First-principles data

PBEsol gives CdZn$_{2}$S$_{3}$ (space group I$\bar{4}$m2) ((001) plane strained biaxially by +2.25%) an electron effective mass m* of 0.15 m₀.

HLE16 gives Cs$_{2}$SCl$_{4}$Br$_{2}$ (space group I4/mmm) an electron effective mass m* of 1.11 m₀.

HLE16 gives As$_{2}$OSe$_{2}$ (space group C2/m) an electron effective mass m* of 0.52 m₀.

r²SCAN gives Fr2MnCl6 (space group Fm-3m) an electron effective mass m* of 1.37 m₀.

PBEsol gives LiCaBO$_{3}$ (space group P$\bar{1}$) an electron effective mass m* of 0.56 m₀.

HSE06 predicts that KLi$_{2}$Sb (space group Fm$\bar{3}$m) has an electron effective mass m* of 0.44 m₀.

BEEF-vdW predicts that CsKRbIrH$_{6}$ (space group F$\bar{4}$3m) has an electron effective mass m* of 0.62 m₀.

SOGGA gives Na3TaS4 (space group P-43m) (remark: doubtful) an electron effective mass m* of 2.21 m₀.